Computed values

| Compound | Space group | Case | Functional | Remark | Result | expt. |
|---|---|---|---|---|---|---|
| InGaSSe | R3m, #160 | - | LDA (VWN) | - | hole effective mass mh* harmonically averaged over directions 0.200 m_e | - |
| Zr3N4 | Fd-3m | - | LDA | - | calculated bandgap energy 0.4 eV | Zr3N4 (cubic Th3P4 type, I-43d): band gap = 1.6 eV (direct; spectroscopy combined with theory, soft X-ray spectroscopy) |
| NbCrSi | P-62m, #189 | -0.8% uniaxial strain along [11-20] | PET-OMat-S (machine-learned potential) | - | E_strain 0.818 meV/atom; stress along the uniaxial loading direction (positive for tension) -2.303 GPa | - |
| Ga2AlAs3 | I-4m2, #119 | +2% biaxial strain in the (001) plane | GW (G0W0@PBE) | - | calculated minimum direct band gap 1.069 eV | - |
| HfW2MoN4 | P-6m2, #187 | +1.5% uniaxial strain along [0001] | PBEsol | - | mean atomic volume 10 Å³ per atom | - |
| K3BrI2 | P-3m1 | - | PBE | - | a-axis lattice constant 4.948 angstrom; unit cell dimension c 12.16 angstrom; calculated density 2.904 g/cm³; average nearest-neighbor distance 3.479 angstrom | - |
| TaNbN2 | Pmm2, #25 | +2% biaxial strain in the (010) plane | r2SCAN | - | calculated bandgap energy 0.0 eV | - |
| PdFe | R-3m | - | PET-OMat-S (machine-learned potential) | - | lowest ω_opt(Γ) (< 0 if imaginary) 109.4 cm⁻¹ | - |
| SnSiC2 | P63mc | +3% shear strain between [1-100] and [0001] | GW (G0W0@PBE) | - | calculated minimum direct band gap 2.833 eV | - |
| TaMo3SeTe7 | - | two-dimensional crystal | PBE+D3(BJ) | - | density of states N(E) averaged over approximately EF ± 0.2 eV 0.323 states/eV per atom | - |
| MnZn | Pm-3m | -1% biaxial strain in the (110) plane | r2SCAN | - | net spin moment 1.9 Bohr magnetons per atom | - |
| PdCo3GeSi3 | R3, #146 | +2% biaxial strain in the (0001) plane | PBE | - | mean atomic volume 12 Å³ per atom | - |
| defect chalcopyrite cadmium gallium telluride | - | -2% biaxial strain in the (100) plane | PBEsol | - | unit cell dimension c 11.56 angstrom; calculated density 5.884 g/cm³; average nearest-neighbor distance 2.647 angstrom; shortest Cd–neighbor distance in the first coordination shell 2.800 angstrom; maximum distance from Cd to its first-shell neighbors 2.802 angstrom; lattice strain Δd/d0 of the (100) planes 1.981 % | unstrained CdGa2Te4 (defect chalcopyrite, I-4): density = 5.77 g/cm³; unstrained CdGa2Te4 (thiogallate, I-4): a = 6.093, c = 11.81 Å |
| GaAlN2 | R3m, #160 | +3% biaxial strain in the (0001) plane | LDA | - | lowest ω_opt(Γ) (< 0 if imaginary) 183.7 cm⁻¹ | - |
| W2MoReS8 | P-6m2, #187 | - | PBE | doubtful: it includes the strain energy of another functional's geometry | formation energy per atom -0.7 eV per atom | - |
| GaScN2 | P3m1, #156 | on the lattice of GaAlN2 | LDA | - | calculated minimum direct band gap 3.239 eV | - |